Calculated properties

The reaction [C4H9S]* + WF6 → F* + [C4H9S]WF5 at a full inhibitor layer of butanethiol (bound by BuSH → C4H9S* + ½ H2; 5.6 per nm²) on clean TiN(100) (1.78 nm² slab cell, gas phase at 10 Pa) was studied in transition-state theory on r2SCAN+rVV10 (remark: not checked against measurements; from a constrained structure, not a true saddle; its electronic state is in doubt; the constraint may raise the top; the reference layer relaxed to a lower form; the top may be a constrained point on the way into the layer; with estimated vibrations), where its Arrhenius activation energy of the reaction from the adsorbed state (400 °C) equals 1.56 eV, its log10 of the prefactor of the reaction from the adsorbed state in s⁻¹ (400 °C) equals 10.9 and its log10 of the rate constant of the reaction from the adsorbed state in s⁻¹ (400 °C) equals -0.8.

Within transition-state theory on rev-vdW-DF2//r2SCAN+rVV10, the reaction SiMe3(NHSiMe3) → C6H18NSi2* + H* (by C-H scission; SiMe3(NHSiMe3) = hexamethyldisilazane) on bare W(110) (1.13 nm² cell, gas at 10 Pa) (remark: this method missed its lab check on sticking probabilities) is found to have a Arrhenius activation energy of the reaction from the adsorbed state (250 °C) of 0.18 eV, a log10 of the rate constant of the reaction from the adsorbed state in s⁻¹ (250 °C) of 10.7, a log10 of the reverse rate constant in s⁻¹ (250 °C) of -2.6 and a log10 of the reaction probability per collision (250 °C) of -1.9.

The reaction C3H9Si* + H2 → C3H10Si + H* at a full inhibitor layer of chlorotrimethylsilane (bound by SiMe3Cl → SiC3H9* + Cl*; 2.0 per nm²) on clean Mo(110) surface (1.54 nm² slab cell, gas phase at 10 Pa) was studied in transition-state theory on r2SCAN+rVV10 (remark: this method missed its lab check on layers' densities and losses; a barrierless path may exist; the products lie above the transition state; the saddle covers only an earlier part of the step), where its Arrhenius activation energy of the reaction from the adsorbed state (250 °C) equals 0.17 eV, its log10 of the prefactor of the reaction from the adsorbed state in s⁻¹ (250 °C) equals 11.3, its log10 of the rate constant of the reaction from the adsorbed state in s⁻¹ (250 °C) equals 9.7 and its log10 of the reaction probability per collision (250 °C) equals -3.5.

Within transition-state theory on r2SCAN+rVV10, the reaction O-H* + Hf(MeCp)2Me2 → O-Hf(MeCp)2Me* + CH4 (Hf(MeCp)2Me2 = dimethylbis(methylcyclopentadienyl)hafnium) at a full inhibitor layer of bis(dimethylamino)dimethylsilane (bound by SiMe2(NMe2)2 + H* → SiC4H12N* + C2H7N; 2.1 per nm²) on amorphous SiO2 with 4.1 OH per nm² (1.45 nm² cell, gas at 10 Pa) (remark: not checked against measurements; one patch of a glass that a learned potential made; the slab has a lower form; with estimated vibrations) is found to have a Arrhenius activation energy of the reaction from the adsorbed state (250 °C) of 1.51 eV, a log10 of the prefactor of the reaction from the adsorbed state in s⁻¹ (250 °C) of 11.5, a log10 of the rate constant of the reaction from the adsorbed state in s⁻¹ (250 °C) of -3.1, a log10 of the reverse rate constant in s⁻¹ (250 °C) of -5.8 and a log10 of the reaction probability per collision (250 °C) of -14.1.

The reaction [C5H7O2]* + Ru(dmbd)(CO)3 → [C5H7O2]Ru(dmbd)(CO)2* + CO (Ru(dmbd)(CO)3 = tricarbonyl(2,3-dimethylbutadiene)ruthenium) at a full inhibitor layer of acetylacetone (enol) (bound by Hacac + NH2* → C5H7O2* + NH3; 3.4 per nm²) on amorphous Si3N4 with 4.3 NH2 and 4.3 NH per nm² (1.16 nm² cell, gas at 10 Pa) was studied in transition-state theory on optB88-vdW//r2SCAN+rVV10 (remark: not checked against measurements; an unconfirmed saddle; its edge-sharing tetrahedra may be unusually reactive; one patch of a glass that a learned potential made; the slab has a lower form; with estimated vibrations), where its Arrhenius activation energy of the reaction from the adsorbed state (250 °C) equals 1.52 eV, its log10 of the rate constant of the reaction from the adsorbed state in s⁻¹ (250 °C) equals -0.5, its log10 of the reverse rate constant in s⁻¹ (250 °C) equals 7.8 and its log10 of the reaction probability per collision (250 °C) equals -12.5.

The reaction Ru(EtCp)(C7H8)* + H2 → RuH(C7H8)* + EtCpH on Cu2O(100) with 5.6 bridging OH per nm² (a model of copper's native oxide), carrying the product of Ru(EtCp)2 → C14H17Ru* + H* (by C-H scission, and then H2O leaves to the gas, taking the surface's OH with it) (1.43 nm² cell, gas at 10 Pa) was studied in transition-state theory on rev-vdW-DF2//r2SCAN+rVV10 (remark: not checked against measurements; the precursor's own reaction is doubtful; the reference surface relaxed to a lower form; the surface rearranged as it relaxed), where its Arrhenius activation energy of the reaction from the adsorbed state (250 °C) equals 1.76 eV, its log10 of the rate constant of the reaction from the adsorbed state in s⁻¹ (250 °C) equals -5.9, its log10 of the reverse rate constant in s⁻¹ (250 °C) equals 12.8, its Arrhenius activation energy of desorption of the gaseous product (250 °C) equals 0.76 eV, its log10 of the rate constant of desorption of the gaseous product in s⁻¹ (250 °C) equals 11.3 and its log10 of the reaction probability per collision (250 °C) equals -20.4.

Within transition-state theory on optB88-vdW//r2SCAN+rVV10, the reaction RuCp2 → C10H9Ru* + H* (by C-H scission; RuCp2 = bis(cyclopentadienyl)ruthenium) at a full inhibitor layer of ethanol (bound by EtOH → C2H5O* + ½ H2; 4.7 per nm²), less one molecule per cell, on bare Cu(111) (1.48 nm² cell, gas at 10 Pa) (remark: not checked against measurements; an unconfirmed saddle; the inhibitors move aside, over an unknown barrier; with estimated vibrations) is found to have a Arrhenius activation energy of the reaction from the adsorbed state (250 °C) of 1.73 eV, a log10 of the rate constant of the reaction from the adsorbed state in s⁻¹ (250 °C) of -3.9, a log10 of the reverse rate constant in s⁻¹ (250 °C) of 3.6 and a log10 of the reaction probability per collision (250 °C) of -14.0.

Within transition-state theory on r2SCAN+rVV10, the reaction O-H* + Ru(C6H6)(chd) → O-Ru(C6H6)(chd·H)* (Ru(C6H6)(chd) = (benzene)(1,3-cyclohexadiene)ruthenium) on amorphous Al2O3 film surface with an areal OH density of 7.2/nm² (1.11 nm² slab cell, gas phase at 10 Pa) (remark: this method missed its lab check on sticking probabilities; a lower path may exist; includes a surface proton's move; one patch of a glass that a learned potential made; other bonds change too; the slab has a lower form) is found to have a Arrhenius activation energy of the reaction from the adsorbed state (250 °C) of 0.83 eV, a log10 of the prefactor of the reaction from the adsorbed state in s⁻¹ (250 °C) of 11.2, a log10 of the rate constant of the reaction from the adsorbed state in s⁻¹ (250 °C) of 3.2 and a log10 of the forward rate per site in s⁻¹, ignoring the reverse reaction (250 °C) of -1.9.